DFT results

Formula, System, Method, Remark, Reaction energy from isolated reactants to isolated products [eV]
gallium dangling bond back-bonded to three arsenic atoms near the interface of Al2O3 with the (110) surface of In0.5Ga0.5As, "0.8 Å into the In0.5Ga0.5As from interface 2, the lower (110) face of In0.5Ga0.5As against Al2O3, total charge 0, reaction: Ga• + HF → Ga-F + H", r2SCAN, one path at one site in one model; not checked against measurements, 0.57